AuPSe4 (P-1) was studied in r2SCAN + spin-orbit coupling, where its valence-band spin-splitting energy equals 0.00 meV, its linear-in-k valence-band spin-splitting parameter equals 0.00 eV Å, its conduction-electron spin splitting equals 0.00 meV and its spin-splitting coefficient α_CB equals 0.00 eV Å. Mg2Ir2Ge (Immm) was studied in r²SCAN, where its hyperbolic bandwidth equals 0.00 eV and its average interband contribution to Im(ε) in the 800–2500 nm range equals 18. Within r²SCAN, La5RhGa2 (Pbam) is found to have a minimum lanthanum–rhodium bond distance d_min of 2.74 Å and a minimum lanthanum–gallium bond distance d_min of 3.21 Å. Within r²SCAN, the Mössbauer hyperfine parameters of 119Sn in SnTaNbO₆ (tin tantalum niobium oxide) (P3̄1c, trigonal) is found to have a tin isomer shift referenced to SnO₂ or CaSnO₃ of 4.40 mm/s, a Mössbauer quadrupole splitting of tin of 0.16 mm/s, a zz component of the Sn electric-field-gradient tensor in its principal axis system of -1.90 ×10²¹ V/m² and a tin electric field gradient (EFG) asymmetry parameter of 0.00. Within r²SCAN, intermetallic Y₃ScPt₁₂ (P4/mmm, tetragonal) is found to have an Y 4d partial density of states at the Fermi level per eV per Y atom of 0.26, a Sc 3d partial density of states at the Fermi level per eV per Sc atom of 0.25 and a Pt 5d partial density of states at the Fermi level per eV per Pt atom of 0.75. MoP2 (Cmc21) was studied in r²SCAN, where its ρλ along the worst axis equals 92.5 ×10⁻¹⁶ Ω m². Within r²SCAN, Zr₃Pd₂N (zirconium palladium nitride) (Cmmm, orthorhombic) is found to have a ρλ along the worst axis of 19.8 ×10⁻¹⁶ Ω m². Within r²SCAN, Zr₂CoAs (zirconium cobalt arsenide) (P2₁/m, monoclinic) is found to have a minimum cobalt–arsenic bond distance d_min of 2.45 Å and a minimum zirconium–cobalt bond distance d_min of 2.65 Å. La₃SI₇ (P3m1, trigonal) was studied in r2SCAN+rVV10, where its average Bader volume per La atom equals 23.0 Å3, its average Bader volume per S atom equals 39.2 Å3 and its average Bader volume per I atom equals 53.5 Å3. Within r²SCAN, BaLaPt₄Ge₄ (barium lanthanum platinum germanide) (Pm, monoclinic) is found to have a 5p orbital population per Ba atom (occupied states) of 6.0, a barycentre of the filled part of the Ba 5p band referenced to the Fermi energy of -13.14 eV, a 5d orbital population per La atom (occupied states) of 2.1, a barycentre of the filled part of the La 5d band referenced to the Fermi energy of -2.94 eV, a 4f orbital population per La atom (occupied states) of 0.2 and a barycentre of the filled part of the La 4f band referenced to the Fermi energy of -2.26 eV. calcium titanate-type magnesium aluminate was studied in HSE06, where its calculated min. direct gap equals 7.13 eV and its calculated energy gap including spin-orbit interaction equals 7.13 eV. Within r²SCAN, Ti3NiPd3As4 (Pm) is found to have a zz component of the Ni electric-field-gradient tensor in its principal axis system of -2.05 ×10²¹ V/m², a nickel electric field gradient (EFG) asymmetry parameter of 0.91, an absolute value of eQV_zz/h at the nickel nucleus of 8.04 MHz and a highest Ni NQR frequency of 4.54 MHz. L10 PtHg was studied in r²SCAN, where its density of states at the Fermi level equals 0.24 per eV per atom. Within r²SCAN, intermetallic Co₂NiPdAl₄ (R3̄m, rhombohedral) is found to have an intensity reflection coefficient at 450 nm of 42 %, an intensity reflection coefficient at 550 nm of 43 %, an intensity reflection coefficient at 633 nm of 39 % and an intensity reflection coefficient at 650 nm of 38 %. C₁₆H₈Cl₂N₆NiO₄ (P1̄, triclinic) was studied in r2SCAN+rVV10, where its band gap pressure coefficient equals -122 meV/GPa, its calculated slope of E_g versus the natural logarithm of volume equals 2.68 eV, its calculated logarithmic volume derivative of the minimum direct bandgap equals 2.45 eV, its volume dependence of the magnetic moment, ∂ln m/∂ln V equals -0.01 and its K equals 22.0 GPa. Within r²SCAN, Ca₂Pt₃Ga₄Si (calcium platinum gallium silicide) (P4̄m2, tetragonal) is found to have a 3p orbital population per Si atom (occupied states) of 2.9 and a barycentre of the filled part of the Si 3p band referenced to the Fermi energy of -3.98 eV.